r²SCAN+U predicts that the random-alloy phase of VRhO₃ (R-3c) has a volume per atom of 10 Å³/atom. r2SCAN predicts that rhombohedral Mg2 Pt1 Zn3(10-11) surface (R-3m) (terminated by half a plane of Mg over PtZn₂) has an E_vac − EF of 3.9 eV.